Formula & System & Theory & Remark & Hafnium 4f7/2 core-electron binding energy shift (ΔCEBE) from the same level in the substrate [eV] \\
\hline
pristine (001) facet of m-HfO$_{2}$ & surface Hf atom (bonded to 4 O, and to O of the adsorbate; 0.9 Å below the adsorbate-free surface's top heavy atom) beside intact adsorbed H2O2, surface coverage 0.95 nm⁻² & HSE06 ΔSCF on r2SCAN+rVV10 geometries & its lab check passed, but had no case like this; the surface is metastable, as it has a lower form; at best metastable, as a reacted form is lower; a bond of the surface opens; less sure for a transition metal in a compound & 0.26 \\